Computed values

DFT (r2SCAN) run on Ge2Si3 in C2/m, neutral Si vacancy (site 2 of 3), 30-atom cell finished: average outward displacement of the defect's nearest neighbors = -0.564 angstrom, maximum host-atom displacement = 2.197 angstrom
DFT-PBE run on Hg2SSe in P3m1, neutral S vacancy, 36-atom cell finished: average outward displacement of the defect's nearest neighbors = -0.097 angstrom, maximum host-atom displacement = 2.074 angstrom
DFT (r2SCAN) run on defect chalcopyrite CdGa2Se4 in I-4, neutral Ga vacancy (site 1 of 2), 35-atom cell finished: average outward displacement of the defect's nearest neighbors = -0.507 angstrom, maximum host-atom displacement = 0.780 angstrom
DFT (r2SCAN) run on BaSi6N8O in Imm2, neutral Si vacancy (next to 4 N), 32-atom cell finished: average outward displacement of the defect's nearest neighbors = 0.151 angstrom, maximum host-atom displacement = 0.436 angstrom
DFT-PBE run on AgInSeTe in I212121, point defect V_In⁰, cell size N_atoms = 32 finished: average outward displacement of the defect's nearest neighbors = -0.182 angstrom, maximum host-atom displacement = 0.272 angstrom
DFT (r2SCAN) run on Ga2Al3Sb5 in Cm, point defect Ga_Al⁰ (site 1 of 3), cell size N_atoms = 30 finished: average outward displacement of the defect's nearest neighbors = -0.011 angstrom, maximum host-atom displacement = 0.011 angstrom
DFT (r2SCAN) run on delafossite copper gallium oxide in R-3m, point defect V_Ga⁰, cell size N_atoms = 28 finished: average outward displacement of the defect's nearest neighbors = 0.202 angstrom, maximum host-atom displacement = 0.202 angstrom
DFT (LDA) run on Ga3PAs2 in P3m1, point defect V_P⁰ (site 2 of 2), cell size N_atoms = 36 finished: average outward displacement of the defect's nearest neighbors = -0.227 angstrom, maximum host-atom displacement = 0.392 angstrom
DFT-PBEsol run on Ga4AlPAs4 in Cm, point defect V_Ga⁰ (site 4 of 4), cell size N_atoms = 30 finished: average outward displacement of the defect's nearest neighbors = -0.214 angstrom, maximum host-atom displacement = 0.331 angstrom
r²SCAN+rVV10 run on GeSb2Te4 in R3m, neutral Te vacancy (next to 3 Ge), 28-atom cell finished: average outward displacement of the defect's nearest neighbors = 0.141 angstrom, maximum host-atom displacement = 0.317 angstrom
DFT-PBEsol run on HCdOCl in P63mc, point defect V_Cd⁰, cell size N_atoms = 32 finished: average outward displacement of the defect's nearest neighbors = 0.299 angstrom, maximum host-atom displacement = 0.429 angstrom
DFT-PBE run on BaMg2Bi2 in P-3m1, point defect V_Bi⁰, 30-atom simulation cell, +1.5% equibiaxial strain parallel to (0001) finished: average outward displacement of the defect's nearest neighbors = -0.131 angstrom, maximum host-atom displacement = 0.349 angstrom
DFT-PBEsol run on YSc2Al2N5 in R3m, point defect V_Al⁰ (site 1 of 2), cell size N_atoms = 40 finished: average outward displacement of the defect's nearest neighbors = 0.117 angstrom, maximum host-atom displacement = 0.134 angstrom
DFT-PBEsol run on Sn3GeSi8 in Cm, neutral Sn-on-Si antisite (site 4 of 8), 36-atom cell finished: average outward displacement of the defect's nearest neighbors = 0.168 angstrom, maximum host-atom displacement = 0.186 angstrom
DFT-PBEsol run on Mg2TiGeO6 in R3, point defect Ge_Ti⁰, cell size N_atoms = 40 finished: average outward displacement of the defect's nearest neighbors = -0.038 angstrom, maximum host-atom displacement = 0.051 angstrom
DFT-PBE run on Sc4In2AlN7 in R3m, neutral N vacancy (site 4 of 7), 42-atom cell finished: average outward displacement of the defect's nearest neighbors = 0.096 angstrom, maximum host-atom displacement = 0.099 angstrom
DFT-PBEsol run on TiSnO4 in Pmn21, point defect V_O⁰ (next to 2 Sn and 1 Ti), cell size N_atoms = 24 finished: average outward displacement of the defect's nearest neighbors = -0.008 angstrom, maximum host-atom displacement = 0.185 angstrom
DFT-PBE run on nickel disilicide (NiSi2) in Fm-3m, point defect V_Ni⁰, cell size N_atoms = 24 finished: average outward displacement of the defect's nearest neighbors = -0.084 angstrom, maximum host-atom displacement = 0.157 angstrom
DFT-PBE run on GeSi2N4 in P21/m, neutral Ge-on-Si antisite (site 1 of 2), 28-atom cell finished: average outward displacement of the defect's nearest neighbors = 0.079 angstrom, maximum host-atom displacement = 0.085 angstrom
DFT (LDA) run on AuCrO2 in C2/m, point defect Cr_Au⁰, cell size N_atoms = 32 finished: average outward displacement of the defect's nearest neighbors = -0.093 angstrom, maximum host-atom displacement = 0.095 angstrom
DFT-PBEsol run on chalcopyrite zinc germanium arsenide, point defect V_Ge⁰, cell size N_atoms = 32 finished: average outward displacement of the defect's nearest neighbors = -0.333 angstrom, maximum host-atom displacement = 0.333 angstrom
PBE+D3(BJ) run on NbMoSe4 in Cm, point defect V_Nb⁰, cell size N_atoms = 36 finished: average outward displacement of the defect's nearest neighbors = -0.121 angstrom, maximum host-atom displacement = 0.163 angstrom
DFT (r2SCAN) run on Rb4STe in R-3m, point defect V_S⁰, cell size N_atoms = 24 finished: average outward displacement of the defect's nearest neighbors = 0.166 angstrom, maximum host-atom displacement = 0.210 angstrom
DFT (r2SCAN) run on Na2ThF6 in P-62m, point defect V_Na⁰, cell size N_atoms = 27 finished: average outward displacement of the defect's nearest neighbors = -0.053 angstrom, maximum host-atom displacement = 0.588 angstrom
DFT (r2SCAN) run on Hf2Ti3N5 in I4/mmm, point defect V_N⁰ (next to 1 Hf and 5 Ti), cell size N_atoms = 50 finished: average outward displacement of the defect's nearest neighbors = 0.078 angstrom, maximum host-atom displacement = 0.095 angstrom
DFT-PBE run on indium disilicate (In2Si2O7) in C2/m, point defect V_Si⁰, cell size N_atoms = 33 finished: average outward displacement of the defect's nearest neighbors = 0.087 angstrom, maximum host-atom displacement = 0.460 angstrom
DFT (r2SCAN) run on ThFe4Al8 in C2/m, neutral Al vacancy (14-fold site), 26-atom cell finished: average outward displacement of the defect's nearest neighbors = -0.012 angstrom, maximum host-atom displacement = 0.143 angstrom
DFT-PBE run on Al2PAs in P-4m2, point defect As_Al⁰, cell size N_atoms = 32 finished: average outward displacement of the defect's nearest neighbors = 0.139 angstrom, maximum host-atom displacement = 0.180 angstrom
DFT-PBEsol run on rutile tin dioxide, point defect V_Sn⁰, cell size N_atoms = 24 finished: average outward displacement of the defect's nearest neighbors = 0.087 angstrom, maximum host-atom displacement = 0.101 angstrom
DFT-PBEsol run on Al5P2As3 in Cm, point defect V_P⁰ (site 1 of 2), cell size N_atoms = 30 finished: average outward displacement of the defect's nearest neighbors = -0.230 angstrom, maximum host-atom displacement = 0.541 angstrom
DFT-PBE run on Ta5Si3 in Fmmm, neutral Si vacancy (9-fold site), 32-atom cell finished: average outward displacement of the defect's nearest neighbors = -0.053 angstrom, maximum host-atom displacement = 0.137 angstrom
DFT-PBEsol run on Mg3NF3 in Pm-3m, point defect V_N⁰, cell size N_atoms = 28 finished: average outward displacement of the defect's nearest neighbors = 0.048 angstrom, maximum host-atom displacement = 0.048 angstrom